Calculated properties

RbBaBr$_3$ (Pmmn), (1 0 0) slab, 4.9 Å thin film by GGA-PBEsol -> surface energy γ 0.20 J/m²
TiB (titanium monoboride) (Cmcm) by rMS-RPBEl -> N(E) within ~0.2 eV of E$_F$ 0.491 states/eV per atom, ⟨v$_F$⟩ 4.043 10⁵ m/s
Mo$_2$CrRuN$_4$ (P3m1) by GGA-PBEsol -> mean atomic volume 9.3 A^3/atom
Cd$_3$Hg$_2$Se$_2$Te$_3$ (Cm) by PET-OMAD-S (machine-learned potential) -> bulk elastic modulus 44 GPa
Al$_2$GeTe (I$\bar{4}$2d) by GGA-PBEsol -> mean atomic volume 26.6 A^3/atom
BaCaS2 (P63/mmc), (11-20) surface, 8.3 Å film by LDA (remark: doubtful: it includes the strain energy of another functional's geometry) -> surface energy γ 0.82 J/m²
V3Ni2Ir (C2/m) by SevenNet-0 (machine-learned potential) -> ΔE$_f$ -0.28 eV/atom
HfTaNiSi$_2$ (C2/m) by GGA-PBEsol -> mean atomic volume 14.5 A^3/atom
Ti$_3$Se$_4$ (P6$_3$/m), carbon substitutional on selenium (CSe) (6-fold site), 1 out of 16 by r²SCAN -> unit-cell parameter a 9.797 Å, lattice constant c 3.547 Å, ⟨d$_{NN}$⟩ (dopant site, 6-fold coordination) 2.274 Å, volume change per atom -2.842 %
La2MnRh3Sb4 (P-4m2), neutral Sb-on-Rh antisite (4-fold site), 30-atom cell, from the pure elements by r²SCAN -> E$_{form}$ 2.12 eV
WAs2 (C2/m), Au substituting for W, 1 in 12 by rev-vdW-DF2 (remark: doubtful: it includes the strain energy of another functional's geometry) -> substitutional energy 1.46 eV
Y$_2$S$_2$Te (Immm) by r²SCAN -> isotropic shear modulus μ (Hill approximation) 24.78 GPa, isotropic Young's modulus in the Voigt–Reuss–Hill (VRH) scheme 63.95 GPa, Hill-averaged Poisson ratio 0.290, polycrystalline P-wave velocity 4.552 km/s, isotropic aggregate V$_S$ 2.473 km/s, Debye temperature from elastic constants 263.5 K